DFT results

Cm2AsS (R-3m)
functional: r2SCAN
net magnetic moment: 0.00 μB per formula unit

YCmZr2O7 (Imma)
functional: r2SCAN
net magnetic moment: 0.00 μB per formula unit